First-principles data

Formula; System; Method; Remark; Result
Ge (germanium); substitutional H atom, net charge -3, off-centre H in the optimised geometry, akin to an interstitial with an adjacent vacancy, scattering by mobile carriers omitted; HSE06 (partly with r²SCAN force constants) + T-matrix and Boltzmann transport; "the same calculation in r2SCAN missed its lab check on dopants that give free carriers; rough, as its electronic state depends on the k-points; rough, as an atom is too loosely held to be harmonic"; "lattice thermal conductivity at 300 K (1e17 defects/cm³) 66.3 W/(m K); lattice thermal conductivity at 300 K (1e18 defects/cm³) 64.5 W/(m K); lattice thermal conductivity at 300 K (1e19 defects/cm³) 52.9 W/(m K); lattice thermal conductivity at 300 K (1e20 defects/cm³) 25.9 W/(m K)"
molybdenum (100) surface (bcc) with one chemisorbed or physisorbed carbon atom per cell; lateral cell area of 159 Å²; DFT-r2SCAN; the bare face reconstructs in this cell; mean Mo-C bond length between added atoms and the substrate 2.16 Å
solid Si6Cl12 (SMILES Cl[Si]1(Cl)[Si](Cl)(Cl)[Si](Cl)(Cl)[Si](Cl)(Cl)[Si](Cl)(Cl)[Si]1(Cl)Cl); molecular crystal in the C2/c structure, primitive cell of 2 formula units; rev-vdW-DF2; -; "density 1.874 g/cm³; lattice constant along the unique axis 9.676 Å; lowest optical phonon wavenumber at Γ 22 cm-1"
SiPh(OMe)3 adsorbed on bare RuO2(110); coverage 0.85 per nm², reacted: split into SiC8H11O2 (on O and Ru) and CH3O (on Ru), 1 Si-O bond opened; rev-vdW-DF2; "the same calculation in r2SCAN+rVV10 missed its lab check; other products may be lower"; reactive adsorption energy from the gas (negative if exothermic) -3.29 eV
amorphous In-Ga-Zn oxide (In:Ga:Zn = 10:1:1); "In atom (neighbours O at 2.04, 2.11, 2.14, 2.19 and 2.19 Å; nearest metal In at 3.11 Å; 2.82 Å from the defect) at interstitial H (charge 0; as H on metal; nearest metals Zn at 1.7 Å, In at 2.2 Å, In at 2.8 Å, In at 3.0 Å and Ga at 3.2 Å)"; DFT-r2SCAN; "a learned potential made the glass; the structure isn't a minimum in HSE06; this form is never the stable one in HSE06"; "net s spin on the atom (in its PAW sphere) -0.001 electrons; net p spin on the atom (in its PAW sphere) -0.002 electrons; net d spin on the atom (in its PAW sphere) 0.000 electrons"
non-crystalline In–Ga–Zn oxide with [In]:[Ga]:[Zn] = 2:2:1; O atom (neighbours Ga at 1.82 Å (which has 4 O), Zn at 2.04 Å (5 O), In at 2.20 Å (6 O)), sample 1, generated by quenching, no defect introduced, smeared by 1 eV, energy axis anchored to the peak position measured for ZnO; r²SCAN with a full core hole; "not checked against measurements; a learned potential made the glass"; "peak cross-section of the O K-edge absorption (1st of 2 peaks) 1.18 Mb; peak cross-section of the O K-edge absorption (2nd of 2 peaks) 0.93 Mb"
gaseous GeH(iPr); name: hydrido(isopropyl)germanium; ωB97M-V//ωB97X-D3(BJ); not checked against measurements; adiabatic electron affinity 0.84 eV
splitting of surface-bound AlH₂(Me-amd) into AlH₂ and Me-amd adsorbates on the (0001) face of ruthenium; Me-amd: N,N'-dimethylacetamidinate; rev-vdW-DF2; -; "Al-N distance in the transition state (breaking bond) 2.78 Å; magnitude of the transition state's imaginary frequency (rigid slab) 111 cm-1; net Bader charge on the adsorbate in the transition state 0.35 e; zero-point correction to the forward barrier 0.00 eV"